Simulation summary

According to DD-RSH-CAM, a C atom occupying a Ge lattice site (C_Ge) in cristobalite-like germanium diselenide (space group I-42d, No. 122) has a shortest C–Se bond length, q = 0 of 1.97 Å, an off-center distance of the C dopant, charge state 0 of 0.03 Å, a shortest C–Se bond length, q = -2 of 1.97 Å and an off-center distance of the C dopant, charge state -2 of 0.03 Å.

According to DD-RSH-CAM, a C atom occupying a Cd lattice site (C_Cd) in wurtzite cadmium selenide (remark: this charge state isn't settled) has a shortest C–Se bond length, q = +2 of 2.01 Å, an off-center distance of the C dopant, charge state +2 of 0.01 Å, a shortest C–Se bond length, q = 0 of 2.23 Å and an off-center distance of the C dopant, charge state 0 of 0.02 Å.

At the DD-RSH-CAM level, a C atom occupying a Se lattice site (C_Se) in monoclinic arsenic triselenide (4e Wyckoff site, 2 As neighbours, mean distance 2.41 Å) shows a shortest C–Se bond length, q = 0 of 1.95 Å, an off-center distance of the C dopant, charge state 0 of 2.00 Å, a shortest C–As bond length, q = -2 of 1.88 Å and an off-center distance of the C dopant, charge state -2 of 1.19 Å.

At the r²SCAN+rVV10 level, a C atom occupying a Mo lattice site (C_Mo) in 2H-molybdenum diselenide (remark: this charge state isn't settled) shows a shortest C–Se bond length, q = 0 of 1.94 Å and an off-center distance of the C dopant, charge state 0 of 1.27 Å.